Ir(111), with a quarter layer of O in fcc hollows (2×2), C atom (in C2H5; bonded to 2 H and C, and to Ir of the surface) of reacted GaEt3 (split into C2H5Ga (on Ir and O), C2H5 (on O) and C2H5 (on Ir)), coverage 0.98 per nm²; RPBE ΔSCF on r2SCAN+rVV10 geometries (remark: not checked against measurements; other products may be lower); core-level C 1s binding-energy shift (relative to C bonded to 2 H, C and Ga in gaseous GaEt3, after adding the adsorbate-free surface's work function): -1.18 eV
hydroxylated α-Al2O3(0001) surface with 15.3 bridging OH groups per nm², C atom (in C9H17N2Zr; bonded to 3 H and N; one of 4 alike) of the adsorbed product of the step O-H* + ZrCp(NMe2)3 → O-Zr(C5H5)(NMe2)2* + HNMe2, coverage = 0.73/nm2; r2SCAN ΔSCF on r2SCAN+rVV10 geometries (remark: not checked against measurements; the product may have lower forms); C 1s core-level shift relative to C bonded to 3 H and N in gas-phase ZrCp(NMe2)3: -1.53 eV; initial-state part of the C 1s shift (relative to C bonded to 3 H and N in gaseous ZrCp(NMe2)3): -0.71 eV; final-state (screening) part of the C 1s shift (relative to C bonded to 3 H and N in gaseous ZrCp(NMe2)3): -0.82 eV
clean C54 TiSi2(001) surface, C atom (in C3H9Pt; bonded to 3 H and Pt) of reacted Pt(MeCp)Me3 (split into C3H9Pt (on Si and Ti) and C6H7 (on Ti)), coverage = 0.64/nm2; PBEsol ΔSCF on r2SCAN+rVV10 geometries (remark: not checked against measurements; the thin slab distorts; the surface is metastable, as it has a lower form; other products may be lower); C 1s core-level shift with respect to C bound to 3 H and Pt in gaseous Pt(MeCp)Me3 after adding the adsorbate-free surface's work function: -1.74 eV
OH-terminated MgO(111) with a bridging OH density of 13.1 nm⁻², C atom (in C3H9Si; bonded to 3 H and Si; one of 3 alike) of the adsorbed product of the step O-H* + SiMe3(NMe2) → O-SiMe3* + HNMe2, coverage = 1.09/nm2; r2SCAN ΔSCF on r2SCAN+rVV10 geometries (remark: not checked against measurements; the product may have lower forms); ΔBE(C 1s) vs. C bonded to 3 H and 1 Si in Me3SiNMe2(g): -1.75 eV; initial-state shift ΔE_init(C 1s) relative to C bonded to 3 H and Si in a free Me3SiNMe2 molecule: -0.87 eV; final-state term of ΔEB(C 1s) relative to C bonded to 3 H and Si in gaseous (CH3)3SiN(CH3)2: -0.88 eV
alpha-quartz silicon dioxide, (S_O + C_O) complex, charge 0, atom: C with 1 S at 1.78 Å and 2 Si at 1.79 Å, part of the defect; PBEsol ΔSCF on r2SCAN geometries (remark: such values missed their lab check; less sure, as charge may have moved towards the hole); C 1s BE shift referenced to the carbon-on-silicon defect with charge 0: -8.78 eV
β-Si3N4(0001) termination carrying 6.0 NH2 + 6.0 NH per nm², C atom (in C4H12NSi; bonded to 3 H and C; one of 3 alike) of the adsorbed product of the step N-H* + SiH2(NHtBu)2 → N-SiH2(NHtBu)* + tBuNH2, coverage = 0.67/nm2; r2SCAN ΔSCF on r2SCAN+rVV10 geometries (remark: not checked against measurements; the product may have lower forms); core-level C 1s binding-energy shift (relative to C bonded to 3 H and C in gaseous SiH2(NHtBu)2): -0.86 eV; initial-state part of the C 1s shift (relative to C bonded to 3 H and C in gaseous SiH2(NHtBu)2): -0.20 eV; final-state (screening) part of the C 1s shift (relative to C bonded to 3 H and C in gaseous SiH2(NHtBu)2): -0.66 eV
pristine Mo(110), C atom (bonded to H and 2 C, and to Mo of the surface; C-C 1.43 to 1.45 Å, C-surface Mo 2.20 Å; one of 2 alike) of intact adsorbed pyridine, coverage = 0.89/nm2; RPBE ΔSCF on r2SCAN+rVV10 geometries (remark: not checked against measurements); core-level C 1s binding-energy shift (relative to C bonded to H and 2 C in gaseous pyridine, 1.39 and 1.39 Å from its heavy neighbours, after adding the adsorbate-free surface's work function): -2.18 eV
bare Cu(111), C atom (bonded to H and 2 C, and to Cu of the surface; one of 4 alike) of intact adsorbed CpH, coverage 1.14 per nm²; RPBE ΔSCF on r2SCAN+rVV10 geometries (remark: not checked against measurements); core-level C 1s binding-energy shift (relative to C bonded to H and 2 C in gaseous CpH, 1.35 and 1.49 Å from its heavy neighbours, after adding the adsorbate-free surface's work function): -1.32 eV